First-principles data

r²SCAN+DMFT at 600 K with a fixed double counting gives LaMg2Ni9 [R-3m] (double counting: fixed, kelvin: 600) a magnetic ions' share of the states at the poorer edge of the gap by DMFT, taken as 0 if there is no gap or a wide band sets it of 0.00 %.
DD-r²SCANH with spin-orbit coupling gives RbNaO [P4/nmm, No. 129] a calculated band gap of 5.46 eV.
the study of a defect (r²SCAN, against HSE06's band edges) predicts that Ni at an interstitial site (Ni_i) in BiScO3 [C2/c, No. 15] has a defect's formation energy in mid-gap, under the growth that favours it of 1.24 eV and an interstitial's formation energy in mid-gap, from its element of 1.05 eV.
HSE06 hybrid DFT predicts that spinel MgGa2O4 [Fd-3m, No. 227] has an energy of formation of -2.23 eV per atom.
r2SCAN meta-GGA gives the (131) facet of Mg2RhIn5 [Cmcm, No. 63] a work function of 3.97 eV.
r2SCAN meta-GGA predicts that a dilute Fe solute in YZr5N4 [C2/m] has a heat of solution of Fe of 2.40 eV, a heat of solution of Fe at saturation of 2.58 eV and a change of volume by one atom of Fe of -5.5 Å³.
HSE06 hybrid DFT gives NbOBr3 [P-421m, No. 113] a calculated least direct gap of 2.97 eV.
r²SCAN+U gives MgTi2O4 [I41/a] a bulk modulus of 163 GPa.
r2SCAN meta-GGA predicts that Li4Sr3Ge2N6 [C2/m, No. 12] has an energy of formation of -0.73 eV per atom.
r2SCAN meta-GGA gives the (210) facet of ordered Mg0.75Zn0.25S [P-43m, No. 215] a surface energy of 0.87 J/m².
r2SCAN meta-GGA predicts that brownmillerite Sr2ScGaO5 has a volume of 14.2 Å³ per atom.
r2SCAN meta-GGA predicts that HoRhZn [Pnma, No. 62] has a shear modulus of 33 GPa and a Young's modulus of 91 GPa.